Computed values

Formula & Symmetry & Case & Functional & Remark & Isotropic ¹⁷⁷Hf hyperfine coupling a [MHz] & Axial ¹⁷⁷Hf hyperfine coupling b (A∥ = a + 2b) [MHz] \\
\hline
o-hafnia & Pca2$_1$ & tungsten dopant on a hafnium site, charge 0, spin 1, about C1 symmetry, nucleus: Hf with 7 O at 2.04 to 2.24 Å, 3.43 Å from the atom with the most spin & r2SCAN on HSE06 geometries & hardly checked against measurements for such a metal; the electron may be partly the host's own; the isotropic part lacks core polarization & 10.8 & 0.24 \\
ordered Hf$_{0.5}$Zr$_{0.5}$O$_2$ & Pc & strontium dopant on a hafnium site neighboring the hydrogen interstitial, polar orthorhombic phase, Hf and Zr in alternate (001) planes, charge 0, spin 1/2, about C1 symmetry, nucleus: Hf with 7 O at 2.03 to 2.25 Å, 2.09 Å from the atom with the most spin & DD-PBE0 on HSE06 geometries & this charge is never the stable one; the isotropic part lacks core polarization & -24.3 & -0.83 \\